DFT results

Calculations on SO3 (space group P-421c) with DFT (r2SCAN) yield a median optical transition energy of 11.55 eV. With DFT (r2SCAN), we obtain for Mg3BN3 (space group P4/mmm) a median optical transition energy of 7.829 eV. With MN12-L, we obtain for Ta2SrO6 (space group P4/mmm) a median optical transition energy of 7.424 eV. With DFT (r2SCAN), we obtain for CuAg3S2 (space group I4_1/a) ((001) in-plane biaxial strain of +0.8%) a median optical transition energy of 4.129 eV, an elastic strain energy of 0.182 meV atom⁻¹ and an average in-plane normal stress (+ tensile, − compressive) of 0.269 GPa. With rVV10, we obtain for CS2 (space group Cmce) (-2.4% biaxial (001) strain at constant perpendicular cell length) a median optical transition energy of 3.830 eV. With LAK, we obtain for IrBO3 (space group R-3c) a median optical transition energy of 7.645 eV. With r²SCAN-L, we obtain for In2Ca3O6 (space group I4/mmm) (at a pressure of 6 GPa) a median optical transition energy of 7.520 eV. Calculations on Cd3GeO4 (space group P1) with DFT-PBEsol yield a median optical transition energy of 4.585 eV and a hole conductivity effective mass (directional harmonic mean) of 0.538 m₀. Calculations on NaSeO4 (space group P-1) with DFT-PBEsol yield a median optical transition energy of 8.701 eV. Calculations on AuAlSnSe4 (space group C2) (I-4 order) with DFT (r2SCAN) yield a median optical transition energy of 4.273 eV. Calculations on CsICl6 (space group R-3) ((0001) in-plane biaxial strain of -4.5%) with WC yield a median optical transition energy of 4.745 eV. Calculations on AlCuS2 (space group Fdd2) with hybrid DFT (HSE06) yield a median optical transition energy of 7.892 eV. Calculations on GeCl3 (space group R-3) with rev-vdW-DF2 yield a median optical transition energy of 8.134 eV. Calculations on Ag2AsOF5 (space group Imm2) (-2% biaxial strain in the (001) plane) with DFT (r2SCAN) yield a median optical transition energy of 10.66 eV, an elastic strain energy of 3.819 meV atom⁻¹ and an average in-plane normal stress (+ tensile, − compressive) of -1.544 GPa. Calculations on Mg2As2O7 (space group C2/m) (on the lattice of Mg2Ta2O7) with HSE06+BSE yield a median optical transition energy of 9.001 eV. Calculations on Pb2Cd2SeTe3 (space group Amm2) with HSE06+BSE yield a median optical transition energy of 3.530 eV. With DFT-PBEsol, we obtain for ordered Ba0.5Ca0.5O (space group P4/nmm) a median optical transition energy of 7.070 eV. Calculations on layered hexagonal MoMgN2 (shear strain of +1.5% between the [11-20] and [0001] directions) with DFT (r2SCAN) yield a median optical transition energy of 4.874 eV, an elastic strain energy of 1.263 meV atom⁻¹ and a shearing stress of 2.749 GPa. With SCAN, we obtain for chalcopyrite MgSiAs2 (space group I-42d) a median optical transition energy of 4.532 eV. With r²SCAN+D4, we obtain for SeO2 (space group Pmc2_1) ((100) in-plane biaxial strain of +1.5%) a median optical transition energy of 7.489 eV. Calculations on MgAl2O4 spinel (space group Fd-3m) (+0.75% uniaxial strain along [111]) with DFT (r2SCAN) yield a median optical transition energy of 13.85 eV, an elastic strain energy of 0.550 meV atom⁻¹ and a uniaxial stress (+ tensile, − compressive) of 2.796 GPa. With r²SCAN-L, we obtain for ZrSe3 (space group P2_1/m) a median optical transition energy of 3.992 eV. Calculations on PbTiGeO5 (space group C2/c) with TASK yield a median optical transition energy of 7.697 eV. Calculations on KIF6 (space group R-3m) with DFT (r2SCAN) yield a median optical transition energy of 8.446 eV. Calculations on orthorhombic PbCsBr3 (space group Pnma) (-0.8% uniaxial deformation along [010]) with rSCAN yield a median optical transition energy of 6.359 eV. Calculations on Na2TeF6 (space group P312) with DFT-PBEsol yield a median optical transition energy of 7.809 eV. With DFT-PBEsol, we obtain for VNbCaO6 (space group P-1) (P-1 atomic arrangement with 67% mixed pairs) (remark: doubtful: it relaxed to a cell whose proportions differ from the given one's by over 8%) a median optical transition energy of 6.515 eV and an energy per atom referenced to the Cm atomic arrangement of -4.701 meV atom⁻¹. Calculations on GeHfO3 (space group Pm-3m) with DFT-PBEsol (remark: doubtful: two programs disagree under PBEsol) yield a median optical transition energy of 4.369 eV. Calculations on Be2Si2NAs3 (space group C2) with HSE06+BSE yield a median optical transition energy of 4.792 eV. With MN15-L, we obtain for CdLi4N2 (space group C2/m) ((0001) in-plane biaxial strain of +2.4%) a median optical transition energy of 3.923 eV. With DFT (r2SCAN), we obtain for Ga6As3P2Sb (space group Cm) (+2% uniaxial strain along [001]) a median optical transition energy of 3.442 eV, an elastic strain energy of 3.367 meV atom⁻¹ and a uniaxial stress (+ tensile, − compressive) of 2.463 GPa. Calculations on NaLiRaSnSe4 (space group I-4) (-0.8% biaxial strain in the (001) plane) with DFT (r2SCAN) yield a median optical transition energy of 5.765 eV, an elastic strain energy of 0.745 meV atom⁻¹ and an average in-plane normal stress (+ tensile, − compressive) of -0.514 GPa.